| Formula | Space group | Functional | Remark | Electron effective mass [m_e] |
|---|---|---|---|---|
| ZrHfLa2O7 | Imma, #74 | revPBE | doubtful | 1.10 |
| ZnMgCl4 | P2/m, #10 | LDA (VWN) | - | 0.43 |
| SnHfZn4O8 | F-43m, #216 | GGA-PBEsol | - | 0.21 |
| Sc2AsPO8 | I-4m2, #119 | GGA-PBEsol | doubtful | 0.91 |